Computed values

Crystal; Symmetry; System; Theory; Remark; Result
ruthenium monoaluminide; No. 221; Al-site Zr; optB86b-vdW on r²SCAN geometries; not checked against measurements; heat of solution of zirconium (references: bulk Zr and bulk Al) -0.08 eV
Nb4N3; I4/mmm; Os on Nb's site, the lowest of the inequivalent sites; optB86b-vdW on r²SCAN geometries; not checked against measurements; heat of solution of osmium (references: bulk Os and bulk Nb) 2.92 eV
Ta4N5; No. 87; Ta-site Sc; PBEsol on r²SCAN geometries; not checked against measurements; heat of solution of scandium (references: bulk Sc and bulk Ta) -1.58 eV
tantalum mononitride; No. 187; Ta-site vanadium, rich limits set by the pure elements or spontaneous vacancies, ignoring other compounds; optB86b-vdW on r²SCAN geometries; not checked against measurements; "solution energy of V under Ta-rich conditions, relative to bulk V 0.23 eV; solution energy of V under N-rich conditions, relative to bulk V -2.44 eV"
Nb; Im-3m; interstitial Pd; optB86b-vdW on r²SCAN geometries; not checked against measurements; E_sol(Pd) vs. bulk Pd 2.65 eV
additional Ni atom in F-doped silica glass (SiOF) with 7% F; -; charge -1, Fermi level at mid-gap, mean over cells' lowest sites; DD-PBE0 on r²SCAN geometries; "not checked against measurements; the glass is a bond-switching model"; incorporation energy relative to an isolated Ni atom 2.20 eV
niobium(IV) carbide; No. 225; Cl bound to the Nb vacancy, Cl next to 5 Nb and 9 C, host C displaced off the lattice sites, including the vacancy's formation, Cl taken from HCl with release of H2, removed Nb referred to the pure element; PBEsol on rescaled r²SCAN geometries; "not checked against measurements; the defect's cell may have distorted, which slightly raises its energy"; "solution energy E_sol excluding zero-point energy 7.15 eV; energy of dissolution (r2SCAN ZPVE included) 7.16 eV"
interstitially incorporated Rh in amorphous TiSi2O6; -; charge 0, mean over cells' lowest sites; DD-PBE0 on r²SCAN geometries; "not checked against measurements; a learned potential made the glass"; incorporation energy relative to an isolated Rh atom -1.74 eV
tungsten interstitial in hydrogenated silicon nitride glass (SiN:H), 20 at.% hydrogen; -; charge +4, Fermi level at mid-gap, mean over cells' lowest sites; PBEsol on r²SCAN geometries; "not checked against measurements; the glass is a bond-switching model; the guest binds to a flaw of the glass in some cells"; "solution energy with bulk tungsten as the reference state 8.29 eV; incorporation energy relative to an isolated W atom -0.86 eV"
NbB2; P6/mmm; Sn on B's site; optB86b-vdW on r²SCAN geometries; not checked against measurements; heat of solution of tin (references: bulk Sn and bulk B) 8.31 eV
niobium disilicide; No. 180; Nb-site Bi; optB86b-vdW on r²SCAN geometries; not checked against measurements; heat of solution of bismuth (references: bulk Bi and bulk Nb) 6.08 eV
AlTa2C; No. 194; B interstitial defect, most stable site, B takes a site of C and pushes that atom out, B next to 6 Ta, host C displaced off the lattice sites, B taken from B2H6 with release of H2; RPBE on rescaled r²SCAN geometries; "not checked against measurements; the lowest interstitial has a host atom off its site, which may take a high barrier to reach; in the undisturbed crystal it would dissolve less, bind to vacancies more strongly and perhaps move faster"; "solution energy E_sol excluding zero-point energy 1.10 eV; energy of dissolution (r2SCAN ZPVE included) 0.80 eV"